DFT results

[DFT (LDA)] tetragonal PtPd (I4_1/amd, tetragonal): calculated energy band gap = 0.00 eV
[HSE06+BSE] tetragonal SrHgF4 (P4/mmm, tetragonal): exciton binding energy (lowest direct state) = 1.398 eV, index of refraction at 589 nm (excitons included) = 1.711
[DFT (LDA)] graphite (carbon) (P6_3/mmc, hexagonal), +2% strain along the [1-100] axis, no transverse cell relaxation: lowest zone-center optical phonon frequency (negative if imaginary) = 45.31 cm⁻¹
[DFT-PBEsol] tetragonal CsKCaH4 (I4mm, tetragonal) (remark: without LO-TO splitting): top zone-centre optical mode = 1156 cm⁻¹
[AM05] hexagonal NbW4TiC6 (P-6m2, hexagonal): formation enthalpy = -0.21 eV atom⁻¹
[DFT-PBEsol] monoclinic ordered SrSb2.5As0.5 (Cm, monoclinic): formation enthalpy = -0.44 eV atom⁻¹
[DFT-PBEsol] SrCaSn2O6 (Amm2): static ε_r = 13.3
[HISS] tetragonal MgScHf (P4/nmm, tetragonal): average DOS within approximately ±0.2 eV of the Fermi level = 0.621 states/eV per atom
[DFT-HSE06] La2BiO2 (I4/mmm), +3.38% shear strain between [001] and [100]: lowest zone-center optical phonon frequency (negative if imaginary) = 54.84 cm⁻¹
[r2SCAN+SOC] paramontroseite VO2 (Pnma), +5.4% shear strain between [001] and [100]: average DOS within approximately ±0.4 eV of the Fermi level = 0.417 states/eV per atom, maximum atom-resolved spin moment = 1.109 μ_B, maximum absolute m_orb over all atomic sites = 0.020 μ_B
[DFT-r2SCAN] rhombohedral ordered MgS0.25Te0.75 (R3m, rhombohedral): formation enthalpy = -1.16 eV atom⁻¹
[DFT-r2SCAN] hexagonal tantalum(III) nitride (P-62m, hexagonal), +1.6% biaxial (0001) strain at constant perpendicular cell length: lowest zone-center optical phonon frequency (negative if imaginary) = 145.1 cm⁻¹